DFT results

transition-state theory on r2SCAN+rVV10 predicts that the reaction O-H* + Ru(EtCp)2 → O-Ru(EtCp)* + EtCpH (Ru(EtCp)2 = bis(ethylcyclopentadienyl)ruthenium) at a full inhibitor layer of aniline (bound by aniline + OH* → C6H6N* + H2O; 4.6 per nm²), less one molecule per cell, on surface-hydroxylated (-111)-oriented monoclinic HfO2 carrying 2.3 terminally bound and 2.3 bridged OH per nm² (at a gas pressure of 10 Pa, in a 1.31 nm² simulation cell) (remark: not checked against measurements; from a constrained structure, not a true saddle; the final products' energy is unknown; with estimated vibrations) has a log10 of the net rate per site in s⁻¹ at 150 °C, for this reaction in the absence of competing ones of -67.4, a log10 of the net rate per site in s⁻¹ at 250 °C, for this reaction in the absence of competing ones of -54.8 and a log10 of the net rate per site in s⁻¹ at 350 °C, for this reaction in the absence of competing ones of -46.2.
transition-state theory on r2SCAN+rVV10 predicts that the reaction [C6H12BO2]* + MoCl5 → Cl* + [C6H12BO2]MoCl4* at a full inhibitor layer of pinacolborane (bound by HBpin → BC6H12O2* + ½ H2; 2.7 per nm²) on W(110) (clean surface) (at a gas pressure of 10 Pa, in a 1.48 nm² simulation cell) (remark: not checked against measurements; each molecule is taken to wait as the bound ion; from a constrained structure, not a true saddle; other bonds change too; the adsorbed precursor is ionized, so this holds only at about one per cell; the top may be a constrained point on the way into the layer; the top may be too high; with estimated vibrations) has a log10 of the net rate per site in s⁻¹ at 250 °C, for this reaction in the absence of competing ones of -8.6, a log10 of the net rate per site in s⁻¹ at 400 °C, for this reaction in the absence of competing ones of -4.1 and a log10 of the net rate per site in s⁻¹ at 550 °C, for this reaction in the absence of competing ones of -1.5.